| compound | space group | method | remark | formation energy [eV/atom] | experimental value |
|---|---|---|---|---|---|
| MgZnSe₂ | R-3m | DFT (PBEsol) | - | -0.81 | - |
| rhombohedral GeTe | - | r2SCAN meta-GGA | - | -0.03 | formation enthalpy = -7.8 kcal/mol, or -0.169 eV/atom (298 K) |
| VWSi₄ | P4/mmm | DFT (PBEsol) | - | -0.50 | - |
| marcasite FeS₂ | - | DFT (PBE) | - | -0.53 | formation enthalpy = -169.4 kJ/mol (marcasite, 298 K) |
| α-NaN₃ | - | DFT (PBEsol) | - | -0.18 | NaN3 (R-3m): formation enthalpy = 21.25 kJ/mol (298 K) |
| TaSiC₂ | P3m1 | DFT (PBEsol) | - | 0.01 | - |
| epsilon-TiH₂ | I4/mmm | DFT-LDA | doubtful: it includes the strain energy of another functional's geometry | -0.79 | formation enthalpy = -144.3 kJ/mol (298.15 K) |
| W₇Mo | P-4m2 | r2SCAN meta-GGA | - | 0.11 | - |
| B₂NP | Pmc2₁ | DFT (PBEsol) | - | -0.46 | - |
| CaNiF₃ | Pm-3m | DFT (PBE) | - | -2.16 | - |
| WAlN₂ | P3m1 | DFT (PBEsol) | - | -0.70 | - |
| MgGeSe3 | R-3 | DFT-LDA | - | -0.53 | - |
| Sn2GeSi | P-4m2 | MS2 | - | 0.11 | - |
| rock-salt MgSe | - | DFT (PBEsol) | - | -1.26 | formation enthalpy = -272 kJ/mol (NaCl type (B1), 298 K) |
| CrPb₂ | P6₂22 | SevenNet-l3i5 (machine-learned potential) | - | 0.47 | - |
| TiTaNbAl₅ | P4/mmm | optB86b-vdW | - | -0.34 | - |
| L10 NiCu | P4/mmm | r2SCAN meta-GGA | - | 0.08 | - |
| Ti₂CuGa | I4/mmm | DFT (PBEsol) | - | -0.33 | - |
| Mg3CdTe4 | Cm | PET-OMAD-S (machine-learned potential) | - | -0.71 | - |
| NbCu | P6₃/mmc | PW91 | - | 0.57 | - |
| Al₃BN₄ | P-43m | DFT (PBEsol) | - | -1.24 | - |
| Mg₄Ag₄Sb₃As | P-43m | DFT-LDA | - | -0.26 | - |
| RbK3F4 | Pm-3m | rSCAN | - | -2.88 | - |
| HfTiN2 | R3m | DFT (PBE) | - | -1.44 | - |
| ScInN₂ | R-3m | DFT (PBEsol) | - | -0.95 | - |
| Ni₃Sn₂O₂ | R-3m | r2SCAN meta-GGA | - | -0.50 | - |
| HfZr2N3 | I4/mmm | PET-OMAD-S (machine-learned potential) | - | -1.97 | - |
| IrCu₂ | I4/mmm | PET-OMat-S (machine-learned potential) | - | 0.14 | - |
| InB3P4 | P-43m | DFT (PBEsol) | - | 0.04 | - |
| In₂AlP₂As | I-4m2 | PET-OMat-S (machine-learned potential) | - | -0.34 | - |
| TiTaMo₂ | Fm-3m | DFT (PBE) | doubtful: it includes the strain energy of another functional's geometry | -0.13 | - |
| Ti₃WAl₂C₂ | P3m1 | PET-MAD-S 1.6 (machine-learned potential) | - | -0.67 | - |